Calculated properties

Compound & Symmetry & Functional & Result \\
\hline
HgZnNi2F8 & Cmmm & HSE & calculated direct gap E_g^dir 4.24 eV; calculated E_g^SOC 4.16 eV \\
CaLa4S5 & I4/m & r2SCAN+rVV10 & real part of the dielectric constant at a wavelength of 633 nm -1.7; absorptive part ε_2 of the complex permittivity for 633 nm light 1.7 \\
Sc3CuAu2In3 & P-62m & r²SCAN & plasma frequency 3.16 eV; root-mean-square Fermi velocity 5.96 ×10⁵ m/s; product of resistivity and mean free path 30.1 ×10⁻¹⁶ Ω m²; smallest principal plasma frequency 1.12 eV; largest principal plasma frequency 5.24 eV; resistivity–mean free path product along the best axis 11.1 ×10⁻¹⁶ Ω m² \\
SrFeP & P4/nmm & r2SCAN+rVV10 & shear modulus μ 27.5 GPa; Young's modulus E 66.8 GPa; Poisson's ratio ν 0.22; density 4.27 g cm⁻³; bulk modulus under hydrostatic loading 36.7 GPa; universal elastic anisotropy index 1.6 \\